First-principles data

Ar–Cs pair (neutral atoms, isolated), in the lowest electronic state located / scalar-relativistic r²SCAN / energy separation of the two lowest-lying electronic configurations found at an internuclear distance of 1.3 Å 0.57 eV / energy separation of the two lowest-lying electronic configurations found at an internuclear distance of 1.4 Å 0.16 eV / energy separation of the two lowest-lying electronic configurations found at an internuclear distance of 1.5 Å 0.85 eV
Co–Tc pair (neutral atoms, isolated), in the lowest electronic state located / scalar-relativistic r²SCAN / energy separation of the two lowest-lying electronic configurations found at an internuclear distance of 0.35 Å 0.13 eV / energy separation of the two lowest-lying electronic configurations found at an internuclear distance of 0.4 Å 0.25 eV / energy separation of the two lowest-lying electronic configurations found at an internuclear distance of 0.45 Å 0.30 eV / energy separation of the two lowest-lying electronic configurations found at an internuclear distance of 0.5 Å 0.24 eV / energy separation of the two lowest-lying electronic configurations found at an internuclear distance of 0.6 Å 0.04 eV / energy separation of the two lowest-lying electronic configurations found at an internuclear distance of 0.7 Å 0.84 eV
Rh–Hf pair (neutral atoms, isolated), in the lowest electronic state located / scalar-relativistic r²SCAN / energy separation of the two lowest-lying electronic configurations found at an internuclear distance of 1.5 Å 0.54 eV / energy separation of the two lowest-lying electronic configurations found at an internuclear distance of 1.6 Å 0.73 eV / energy separation of the two lowest-lying electronic configurations found at an internuclear distance of 1.8 Å 0.58 eV / energy separation of the two lowest-lying electronic configurations found at an internuclear distance of 2 Å 0.34 eV
Cr–Cs pair (neutral atoms, isolated), in the lowest electronic state located / scalar-relativistic r²SCAN / energy separation of the two lowest-lying electronic configurations found at an internuclear distance of 0.4 Å 0.76 eV / energy separation of the two lowest-lying electronic configurations found at an internuclear distance of 1 Å 0.36 eV / energy separation of the two lowest-lying electronic configurations found at an internuclear distance of 1.1 Å 0.16 eV / energy separation of the two lowest-lying electronic configurations found at an internuclear distance of 1.2 Å 0.03 eV / energy separation of the two lowest-lying electronic configurations found at an internuclear distance of 1.3 Å 0.14 eV / energy separation of the two lowest-lying electronic configurations found at an internuclear distance of 1.4 Å 0.04 eV
Cr–Te pair (neutral atoms, isolated), in the lowest electronic state located / scalar-relativistic r²SCAN / energy separation of the two lowest-lying electronic configurations found at an internuclear distance of 0.35 Å 0.93 eV / energy separation of the two lowest-lying electronic configurations found at an internuclear distance of 0.4 Å 0.74 eV / energy separation of the two lowest-lying electronic configurations found at an internuclear distance of 0.45 Å 0.88 eV / energy separation of the two lowest-lying electronic configurations found at an internuclear distance of 0.6 Å 0.98 eV / energy separation of the two lowest-lying electronic configurations found at an internuclear distance of 0.7 Å 0.10 eV / energy separation of the two lowest-lying electronic configurations found at an internuclear distance of 1.1 Å 0.60 eV
Cr–Sn pair (neutral atoms, isolated), in the lowest electronic state located / scalar-relativistic r²SCAN / energy separation of the two lowest-lying electronic configurations found at an internuclear distance of 1.2 Å 0.52 eV / energy separation of the two lowest-lying electronic configurations found at an internuclear distance of 1.3 Å 0.26 eV / energy separation of the two lowest-lying electronic configurations found at an internuclear distance of 1.4 Å 0.29 eV / energy separation of the two lowest-lying electronic configurations found at an internuclear distance of 1.5 Å 0.91 eV / energy separation of the two lowest-lying electronic configurations found at an internuclear distance of 1.8 Å 0.95 eV / energy separation of the two lowest-lying electronic configurations found at an internuclear distance of 2 Å 0.62 eV
Zn–Ta pair (neutral atoms, isolated), in the lowest electronic state located / scalar-relativistic r²SCAN / energy separation of the two lowest-lying electronic configurations found at an internuclear distance of 0.35 Å 0.82 eV / energy separation of the two lowest-lying electronic configurations found at an internuclear distance of 0.5 Å 0.64 eV / energy separation of the two lowest-lying electronic configurations found at an internuclear distance of 0.7 Å 0.51 eV / energy separation of the two lowest-lying electronic configurations found at an internuclear distance of 0.8 Å 0.47 eV / energy separation of the two lowest-lying electronic configurations found at an internuclear distance of 0.9 Å 0.09 eV / energy separation of the two lowest-lying electronic configurations found at an internuclear distance of 1 Å 0.25 eV
Mo–Ag pair (neutral atoms, isolated), in the lowest electronic state located / scalar-relativistic r²SCAN / energy separation of the two lowest-lying electronic configurations found at an internuclear distance of 1.4 Å 0.10 eV / energy separation of the two lowest-lying electronic configurations found at an internuclear distance of 1.5 Å 0.32 eV / energy separation of the two lowest-lying electronic configurations found at an internuclear distance of 1.6 Å 0.77 eV
Kr–Hg pair (neutral atoms, isolated), in the lowest electronic state located / scalar-relativistic r²SCAN / energy separation of the two lowest-lying electronic configurations found at an internuclear distance of 0.8 Å 0.45 eV / energy separation of the two lowest-lying electronic configurations found at an internuclear distance of 0.9 Å 0.98 eV
H–K pair (neutral atoms, isolated), in the lowest electronic state located / scalar-relativistic r²SCAN / energy separation of the two lowest-lying electronic configurations found at an internuclear distance of 1 Å 0.51 eV / energy separation of the two lowest-lying electronic configurations found at an internuclear distance of 1.1 Å 0.98 eV
P–Cu pair (neutral atoms, isolated), in the lowest electronic state located / scalar-relativistic r²SCAN / energy separation of the two lowest-lying electronic configurations found at an internuclear distance of 1.1 Å 0.15 eV / energy separation of the two lowest-lying electronic configurations found at an internuclear distance of 1.2 Å 0.57 eV / energy separation of the two lowest-lying electronic configurations found at an internuclear distance of 1.3 Å 0.90 eV
Sb–Lu pair (neutral atoms, isolated), in the lowest electronic state located / scalar-relativistic r²SCAN / energy separation of the two lowest-lying electronic configurations found at an internuclear distance of 0.9 Å 0.80 eV / energy separation of the two lowest-lying electronic configurations found at an internuclear distance of 1 Å 0.73 eV / energy separation of the two lowest-lying electronic configurations found at an internuclear distance of 1.1 Å 0.24 eV / energy separation of the two lowest-lying electronic configurations found at an internuclear distance of 1.2 Å 0.60 eV / energy separation of the two lowest-lying electronic configurations found at an internuclear distance of 1.3 Å 0.67 eV / energy separation of the two lowest-lying electronic configurations found at an internuclear distance of 1.4 Å 0.07 eV